[r²SCAN] low-density a-InGaZnO4 (ρ = 5.24 g/cm³), Zn atom (bonded to 4 O; 2.90 Å from the defect) at an O vacancy holding one H (charge +1; as H on metal; the missing O was bonded to 2 In and 1 Zn; nearest metals In at 2.0 Å, In at 2.1 Å, Zn at 2.2 Å, Zn at 3.1 Å and Ga at 3.2 Å) (remark: such values missed their lab check; a learned potential made the glass): ⁶⁷Zn NMR quadrupolar coupling parameter C_Q = 26.1 MHz, EFG asymmetry parameter η = 0.43
[r²SCAN] a-GaZnO (Ga:Zn = 1:2), Zn atom (bonded to 4 O at 1.93 to 2.04 Å), quenched sample no. 2, free of defects (remark: such values missed their lab check; a learned potential made the glass): ⁶⁷Zn NMR quadrupolar coupling parameter C_Q = -10.7 MHz, EFG asymmetry parameter η = 0.23
[LAK on r2SCAN geometries] amorphous In-Zn oxide (In:Zn = 1:3), Zn atom (bonded to 4 O; 2.85 Å from the defect) at interstitial H (charge -1; as H on metal; nearest metals Zn at 1.6 Å, Zn at 1.9 Å, In at 2.7 Å, Zn at 2.9 Å and Zn at 2.9 Å) (remark: such values missed their lab check; a learned potential made the glass; usually not the lowest form at this charge; includes a lasting rearrangement of the glass): ⁶⁷Zn NMR quadrupolar coupling parameter C_Q = 25.3 MHz
[LAK on r2SCAN geometries] amorphous In-Ga-Zn oxide (In:Ga:Zn = 4:2:3), Zn atom (neighbours O at 1.93, 1.98, 2.17 and 2.37 Å; H at 1.70 Å; nearest metal Zn at 2.61 Å; 1.7 Å from the defect) at an O vacancy holding one H (charge +1; as H on metal; the missing O was bonded to 1 In, 1 Ga and 2 Zn; nearest metals Zn at 1.9 Å, Zn at 2.0 Å, Ga at 2.9 Å, Ga at 3.0 Å and In at 3.7 Å) (remark: such values missed their lab check; a learned potential made the glass; includes a lasting rearrangement of the glass; the sign means little, as η is near 1): ⁶⁷Zn NMR quadrupolar coupling parameter C_Q = -18.1 MHz, EFG asymmetry parameter η = 0.98
[HSE06 on r2SCAN geometries] amorphous multicomponent oxide with In, Ga and Zn cations in a mole ratio of 2:1:1, Zn atom (bonded to 3 O; 3.99 Å from the defect) at interstitial H (charge +1; as a hydroxyl; nearest metals Zn at 2.4 Å, Ga at 2.5 Å, In at 2.7 Å, Zn at 2.8 Å and Ga at 3.1 Å) (remark: such values missed their lab check; a learned potential made the glass): ⁶⁷Zn NMR quadrupolar coupling parameter C_Q = 53.4 MHz
[r²SCAN] amorphous multicomponent oxide with In, Ga and Zn cations in a mole ratio of 1:3:6, Zn atom (bonded to 5 O; 2.73 Å from the defect) at interstitial H (charge -1; as a hydroxyl; nearest metals Zn at 2.3 Å, Zn at 2.4 Å, Ga at 2.4 Å, Zn at 2.7 Å and Zn at 2.9 Å) (remark: such values missed their lab check; a learned potential made the glass; metals trap two of the electrons, and in HSE06 such forms are almost never as stable as charge +1): ⁶⁷Zn NMR quadrupolar coupling parameter C_Q = 24.5 MHz, EFG asymmetry parameter η = 0.52
[HSE06 on r2SCAN geometries] amorphous multicomponent oxide with In, Ga and Zn cations in a mole ratio of 1:2:1, Zn atom (bonded to 4 O at 1.90 to 2.01 Å), quenched sample no. 1, free of defects (remark: such values missed their lab check; a learned potential made the glass): ⁶⁷Zn NMR quadrupolar coupling parameter C_Q = 17.4 MHz
[LAK on r2SCAN geometries] a-GaZnO (Ga:Zn = 1:5), Zn atom (bonded to 4 O; 2.80 Å from the defect) at an O vacancy holding two H (charge +2; as one H on metal and a hydroxyl; the missing O was bonded to 2 Ga and 1 Zn; nearest metals Ga at 1.4 Å, Zn at 1.9 Å, Ga at 2.3 Å, Zn at 3.6 Å and Zn at 3.6 Å) (remark: such values missed their lab check; a learned potential made the glass; includes a lasting rearrangement of the glass): ⁶⁷Zn NMR quadrupolar coupling parameter C_Q = -16.7 MHz
[r2SCAN with semicore states] amorphous multicomponent oxide with In, Ga and Zn cations in a mole ratio of 3:1:2, Zn atom (bonded to 4 O at 1.86 to 2.05 Å), quenched sample no. 3, free of defects (remark: such values missed their lab check; a learned potential made the glass): ⁶⁷Zn NMR quadrupolar coupling parameter C_Q = -27.0 MHz
[LAK on r2SCAN geometries] amorphous In-Ga-Zn oxide (In:Ga:Zn = 2:3:1), Zn atom (bonded to 5 O; to 4 O without the defect; 3.56 Å from the defect) at interstitial H (charge -1; as a hydroxyl; nearest metals Ga at 2.4 Å, In at 2.6 Å, Ga at 2.6 Å, In at 3.0 Å and Zn at 3.1 Å) (remark: such values missed their lab check; a learned potential made the glass; metals trap two of the electrons, and in HSE06 such forms are almost never as stable as charge +1): ⁶⁷Zn NMR quadrupolar coupling parameter C_Q = 14.9 MHz
[LAK on r2SCAN geometries] amorphous multicomponent oxide with In, Ga and Zn cations in a mole ratio of 2:1:2, Zn atom (bonded to 5 O; 3.80 Å from the defect) at interstitial H (charge -1; as H on metal; nearest metals Zn at 1.8 Å, In at 1.8 Å, Zn at 3.0 Å, Ga at 3.0 Å and In at 3.0 Å) (remark: such values missed their lab check; a learned potential made the glass; usually not the lowest form at this charge; includes a lasting rearrangement of the glass): ⁶⁷Zn NMR quadrupolar coupling parameter C_Q = 10.6 MHz
[HSE06 on r2SCAN geometries] amorphous multicomponent oxide with In, Ga and Zn cations in a mole ratio of 1:1:2, Zn atom (bonded to 4 O and 1 H; to 4 O without the defect; 2.09 Å from the defect) at interstitial H (charge -1; as H on metal; nearest metals Ga at 1.6 Å, Zn at 2.1 Å, Zn at 3.0 Å, In at 3.2 Å and Zn at 3.3 Å) (remark: such values missed their lab check; a learned potential made the glass; usually not the lowest form at this charge; includes a lasting rearrangement of the glass): ⁶⁷Zn NMR quadrupolar coupling parameter C_Q = -24.2 MHz
[r²SCAN] amorphous In-Ga-Zn oxide (In:Ga:Zn = 5:1:6), Zn atom (bonded to 4 O; 3.21 Å from the defect) at an O vacancy holding two H (charge +2; as one H on metal and a hydroxyl; the missing O was bonded to 2 In and 1 Ga; nearest metals Ga at 1.7 Å, In at 2.1 Å, Zn at 3.2 Å, In at 3.3 Å and Zn at 3.4 Å) (remark: such values missed their lab check; a learned potential made the glass): ⁶⁷Zn NMR quadrupolar coupling parameter C_Q = -19.9 MHz, EFG asymmetry parameter η = 0.52
[LAK on r2SCAN geometries] amorphous multicomponent oxide with In, Ga and Zn cations in a mole ratio of 1:1:4, Zn atom (neighbours O at 1.96, 1.98, 1.99 and 2.01 Å; nearest metal Zn at 2.89 Å; 2.5 Å from the defect) at interstitial H (charge +1; as a hydroxyl; nearest metals Zn at 2.3 Å, Zn at 2.5 Å, Zn at 2.5 Å, In at 2.6 Å and Ga at 2.7 Å) (remark: such values missed their lab check; a learned potential made the glass): ⁶⁷Zn NMR quadrupolar coupling parameter C_Q = 7.3 MHz, EFG asymmetry parameter η = 0.80
[r²SCAN] amorphous multicomponent oxide with In, Ga and Zn cations in a mole ratio of 2:2:1, Zn atom (bonded to 5 O at 1.89 to 2.29 Å), quenched sample no. 4, free of defects (remark: such values missed their lab check; a learned potential made the glass; the sign means little, as η is near 1): ⁶⁷Zn NMR quadrupolar coupling parameter C_Q = 23.4 MHz, EFG asymmetry parameter η = 0.98
[LAK on r2SCAN geometries] a-InZnO (In:Zn = 2:1), Zn atom (bonded to 4 O; 3.62 Å from the defect) at interstitial H (charge +1; as a hydroxyl; nearest metals In at 2.4 Å, In at 2.7 Å, In at 2.8 Å, In at 2.9 Å and In at 3.3 Å) (remark: such values missed their lab check; a learned potential made the glass): ⁶⁷Zn NMR quadrupolar coupling parameter C_Q = 21.2 MHz
[r2SCAN with semicore states] amorphous multicomponent oxide with In, Ga and Zn cations in a mole ratio of 5:1:3, Zn atom (bonded to 5 O at 2.01 to 2.21 Å), quenched sample no. 1, free of defects (remark: such values missed their lab check; a learned potential made the glass): ⁶⁷Zn NMR quadrupolar coupling parameter C_Q = 15.0 MHz